First-principles data

r2SCAN predicts that NaPbFe₂O₆ in P312, no. 149 has an atomic volume of 14 A^3/atom.
r2SCAN+rVV10 gives Cs2AgTcCl6 in Fm-3m a ρ of 4.27 g/cc, an energy above the lowest-energy combination of other phases of 86 meV atom⁻¹ and a cohesive energy (E_coh) of 3.45 eV/atom.
r2SCAN+U gives Mn(BF₄)F in I4̄, no. 82 a largest atom-resolved magnetic moment of 4.14 Bohr magnetons, a magnetisation μ_0M of 0.00 T and an energy of the lowest non-ferromagnetic order relative to the ferromagnetic state of -9.7 meV per magnetic atom.
r2SCAN predicts that ScZrBe₄ in F4̄3m, no. 216 has a formation energy per atom of -0.1 eV/atom.